amorphous multicomponent oxide with In, Ga and Zn cations in a mole ratio of 2:3:1, H atom (of a hydroxyl; nearest O at 0.990 and 1.73 Å; its O has Ga at 1.89 Å (which has 4 O), In at 2.14 Å (4 O)) at an O vacancy holding two H (charge +2; as one H on metal and a hydroxyl; the missing O was bonded to 1 In and 2 Ga; nearest metals Ga at 1.8 Å, In at 2.2 Å, Ga at 2.5 Å, Ga at 3.4 Å and Ga at 3.8 Å)
functional: LAK on r2SCAN geometries
remark: such values missed their lab check, which had only other elements; a learned potential made the glass
²H quadrupolar coupling constant (C_Q): 0.214 MHz
asymmetry parameter η of the electric field gradient tensor: 0.08